Relaxed structures from a DFT study of these cases:
- dimethylbis(methylcyclopentadienyl)hafnium adsorbed on bare Ru(0001)
- the reaction Hf(MeCp)2Me2 → HfC7H10* + C6H7* + CH3* (in which further bonds part too; Hf(MeCp)2Me2 = dimethylbis(methylcyclopentadienyl)hafnium) on bare Ru(0001)
- the reaction Hf(MeCp)2Me2 → C14H19Hf* + H* (by C-H scission; Hf(MeCp)2Me2 = dimethylbis(methylcyclopentadienyl)hafnium) on bare Ru(0001)
- the reaction Hf(MeCp)2Me2 → Hf(MeCp)2Me* + Me* (Hf(MeCp)2Me2 = dimethylbis(methylcyclopentadienyl)hafnium) on bare Ru(0001)

They can include metastable forms and reference structures, such as a clean host or a free molecule. Learned potentials proposed many of the starting structures, and made any amorphous part.

A slab (C14H20HfRu100), relaxed in r2SCAN+rVV10 with the first 50 atoms held:
135
Lattice="13.485 0 0 -6.7425 11.6784 0 0 0 30" pbc="T T F"
Ru 0 1.557 6
Ru 2.697 1.557 6
Ru 5.394 1.557 6
Ru 8.091 1.557 6
Ru 10.788 1.557 6
Ru -1.348 3.893 6
Ru 1.348 3.893 6
Ru 4.045 3.893 6
Ru 6.742 3.893 6
Ru 9.44 3.893 6
Ru -2.697 6.228 6
Ru 0 6.228 6
Ru 2.697 6.228 6
Ru 5.394 6.228 6
Ru 8.091 6.228 6
Ru -4.045 8.564 6
Ru -1.348 8.564 6
Ru 1.348 8.564 6
Ru 4.045 8.564 6
Ru 6.742 8.564 6
Ru -5.394 10.9 6
Ru -2.697 10.9 6
Ru 0 10.9 6
Ru 2.697 10.9 6
Ru 5.394 10.9 6
Ru 1.348 0.779 8.126
Ru 4.045 0.779 8.126
Ru 6.742 0.779 8.126
Ru 9.44 0.779 8.126
Ru 12.136 0.779 8.126
Ru 0 3.114 8.126
Ru 2.697 3.114 8.126
Ru 5.394 3.114 8.126
Ru 8.091 3.114 8.126
Ru 10.788 3.114 8.126
Ru -1.348 5.45 8.126
Ru 1.348 5.45 8.126
Ru 4.045 5.45 8.126
Ru 6.742 5.45 8.126
Ru 9.44 5.45 8.126
Ru -2.697 7.786 8.126
Ru 0 7.786 8.126
Ru 2.697 7.786 8.126
Ru 5.394 7.786 8.126
Ru 8.091 7.786 8.126
Ru -4.045 10.121 8.126
Ru -1.348 10.121 8.126
Ru 1.348 10.121 8.126
Ru 4.045 10.121 8.126
Ru 6.742 10.121 8.126
Ru 2.693 1.554 10.239
Ru 5.39 1.561 10.249
Ru 8.089 1.567 10.228
Ru -1.35 3.893 10.218
Ru 4.056 3.899 10.238
Ru -2.697 6.226 10.25
Ru 2.695 6.228 10.248
Ru 1.348 8.56 10.25
Ru -5.397 10.902 10.249
Ru 0 10.894 10.236
Ru 2.701 10.892 10.21
Ru -0.002 1.547 10.285
Ru 10.789 1.562 10.262
Ru 1.356 3.89 10.257
Ru 6.745 3.899 10.262
Ru 9.429 3.886 10.252
Ru 0 6.233 10.259
Ru 5.393 6.231 10.252
Ru 8.089 6.234 10.254
Ru -4.048 8.563 10.262
Ru -1.346 8.567 10.25
Ru 4.044 8.555 10.254
Ru 6.744 8.562 10.255
Ru -2.699 10.894 10.253
Ru 5.391 10.905 10.261
Ru 9.366 0.74 12.293
Ru 4.081 0.76 12.303
Ru 6.771 0.758 12.281
Ru 2.697 3.133 12.334
Ru 5.431 3.149 12.307
Ru 8.092 3.108 12.319
Ru -0.032 3.151 12.287
Ru -1.35 5.494 12.292
Ru 1.364 5.483 12.29
Ru 4.048 5.486 12.296
Ru 6.74 5.452 12.304
Ru 9.413 5.476 12.298
Ru -2.693 7.784 12.294
Ru 0.004 7.796 12.306
Ru 2.689 7.782 12.306
Ru 5.396 7.787 12.3
Ru 8.088 7.775 12.306
Ru -4.052 10.071 12.312
Ru -1.31 10.099 12.29
Ru 1.347 10.122 12.298
Ru 4.02 10.087 12.288
Ru 6.727 10.08 12.289
Ru 12.13 0.709 12.416
Ru 1.367 0.799 12.38
Ru 10.796 3.186 12.411
H -0.392 3.387 14.191
C -1.516 3.601 14.201
C 4.021 0.938 14.447
C 3.871 2.381 14.363
C 1.74 1.435 14.534
Hf 10.313 1.663 14.502
C 2.474 2.712 14.458
H -1.587 4.672 14.477
H -3.814 9.87 14.488
C 12.106 0.205 14.609
C 2.695 0.373 14.57
H 4.67 3.075 14.629
H 6.222 11.22 14.697
H 4.897 0.459 14.87
H 2.119 3.622 14.926
H 0.778 1.352 15.017
H 7.428 3.021 14.953
H 4.528 11.255 14.989
C -4.28 10.676 15.099
H -1.717 3.135 15.209
H -5.336 10.437 15.21
H 9.282 5.131 15.263
H 12.305 0.972 15.402
H 7.615 0.383 15.47
C 8.183 2.541 15.565
C 8.27 1.153 15.849
H -3.787 10.576 16.075
C 9.236 3.212 16.233
C 9.464 4.687 16.248
H 10.48 4.937 16.558
C 9.387 0.956 16.694
C 9.991 2.223 16.921
H 8.777 5.17 16.949
H 9.721 0.011 17.097
H 10.851 2.415 17.547

A slab (C14H20HfRu100), relaxed in r2SCAN+rVV10 with the first 50 atoms held:
135
Lattice="13.485 0 0 -6.7425 11.6784 0 0 0 30" pbc="T T F"
Ru 0 1.557 6
Ru 2.697 1.557 6
Ru 5.394 1.557 6
Ru 8.091 1.557 6
Ru 10.788 1.557 6
Ru -1.348 3.893 6
Ru 1.348 3.893 6
Ru 4.045 3.893 6
Ru 6.742 3.893 6
Ru 9.44 3.893 6
Ru -2.697 6.228 6
Ru 0 6.228 6
Ru 2.697 6.228 6
Ru 5.394 6.228 6
Ru 8.091 6.228 6
Ru -4.045 8.564 6
Ru -1.348 8.564 6
Ru 1.348 8.564 6
Ru 4.045 8.564 6
Ru 6.742 8.564 6
Ru -5.394 10.9 6
Ru -2.697 10.9 6
Ru 0 10.9 6
Ru 2.697 10.9 6
Ru 5.394 10.9 6
Ru 1.348 0.779 8.126
Ru 4.045 0.779 8.126
Ru 6.742 0.779 8.126
Ru 9.44 0.779 8.126
Ru 12.136 0.779 8.126
Ru 0 3.114 8.126
Ru 2.697 3.114 8.126
Ru 5.394 3.114 8.126
Ru 8.091 3.114 8.126
Ru 10.788 3.114 8.126
Ru -1.348 5.45 8.126
Ru 1.348 5.45 8.126
Ru 4.045 5.45 8.126
Ru 6.742 5.45 8.126
Ru 9.44 5.45 8.126
Ru -2.697 7.786 8.126
Ru 0 7.786 8.126
Ru 2.697 7.786 8.126
Ru 5.394 7.786 8.126
Ru 8.091 7.786 8.126
Ru -4.045 10.121 8.126
Ru -1.348 10.121 8.126
Ru 1.348 10.121 8.126
Ru 4.045 10.121 8.126
Ru 6.742 10.121 8.126
Ru -0.002 1.547 10.236
Ru 2.693 1.563 10.247
Ru 8.091 1.555 10.24
Ru 6.745 3.892 10.246
Ru -2.708 6.231 10.236
Ru 0.023 6.227 10.249
Ru 5.4 6.229 10.239
Ru -1.349 8.582 10.219
Ru 1.354 8.573 10.242
Ru 4.045 8.574 10.229
Ru 5.405 1.556 10.255
Ru 10.787 1.556 10.252
Ru -1.349 3.881 10.264
Ru 1.343 3.895 10.25
Ru 4.05 3.888 10.256
Ru 9.44 3.891 10.252
Ru 2.669 6.234 10.273
Ru 8.092 6.23 10.252
Ru -4.059 8.569 10.254
Ru 6.748 8.562 10.261
Ru -5.389 10.907 10.257
Ru -2.695 10.899 10.25
Ru 0.005 10.892 10.266
Ru 2.692 10.891 10.266
Ru 5.395 10.907 10.257
Ru 1.362 0.765 12.296
Ru 4.05 0.778 12.302
Ru 6.735 0.79 12.294
Ru 9.447 0.797 12.292
Ru 12.134 0.769 12.296
Ru 2.747 3.079 12.275
Ru 5.412 3.092 12.3
Ru 8.091 3.115 12.304
Ru 10.755 3.091 12.303
Ru -1.39 5.443 12.274
Ru 4.069 5.442 12.296
Ru 6.769 5.437 12.295
Ru 9.401 5.435 12.29
Ru -2.717 7.82 12.3
Ru 5.432 7.817 12.284
Ru 8.086 7.786 12.301
Ru -4.054 10.14 12.297
Ru 6.752 10.129 12.299
Ru -1.369 10.165 12.292
Ru 4.071 10.156 12.297
Ru -0.012 3.108 12.368
Ru 1.356 5.412 12.426
Ru 2.792 7.744 12.395
Ru -0.1 7.753 12.36
Ru 1.355 10.12 12.382
C -1.266 7.129 14.062
H 0.564 2.803 14.151
H -1.528 6.031 14.176
H 4.099 5.952 14.233
C 3.766 7.04 14.202
H -2.266 7.675 14.212
H 1.424 10.994 14.319
C 0.363 3.907 14.427
H 4.691 7.609 14.438
H 2.527 4.388 14.544
Hf 1.28 7.683 14.561
C 1.51 4.77 14.655
H 4.23 9.944 14.666
H 10.846 3.826 14.823
C 1.338 10.147 15.027
H -0.904 7.292 15.104
H 3.278 7.057 15.217
H -0.87 9.923 15.207
H 11.672 2.408 15.442
C -0.608 4.173 15.451
C -1.918 3.487 15.59
C 0.117 9.666 15.571
C 3.85 10.002 15.698
C 1.184 5.6 15.813
C 2.414 9.628 15.804
H 3.997 11.038 16.013
C -0.098 5.163 16.272
H 4.481 9.363 16.318
H 1.953 5.896 16.525
H 11.117 3.671 16.567
C 0.429 8.806 16.643
C 1.844 8.779 16.78
H -0.609 5.559 17.143
H -0.278 8.277 17.266
H 2.398 8.236 17.533
